Computed values

Q: What does r2SCAN+rVV10 give for a gain peak (mostly the symmetric Ge-H stretch of GeH3 bonded to Ge) in the infrared difference spectrum (after less before, reacting groups only, field normal to the surface, 20 cm-1 line width) of the step GeH4(g) → GeH3* + H* (at neighbouring atoms of two dimers in one row (bare Ge and bare Ge)) on clean Si(001)-(2×1) surface (simulation cell of 2.4 nm²) (remark: not checked against measurements; this method's intensities are noisy on Si and Ge, and weak ones by twofold or more; the product may have lower forms)?
A: The infrared intensity gained (per cell, as that of one line of the same height) is 20 km/mol.